First-principles data

Mo3Si4Y2 in P2_1/c, No. 14 | DFT (r2SCAN) | density: 6.36 g/cm³ | energy above competing phases: 7 meV/atom | cohesive energy: 5.55 eV/atom | states at Fermi level: 0.32 per eV per atom
As2Ba3N2Sr3 in P6_3/mmc, No. 194 | r2SCAN+rVV10 | density: 5.07 g/cm³ | energy above competing phases: 26 meV/atom | cohesive energy: 3.90 eV/atom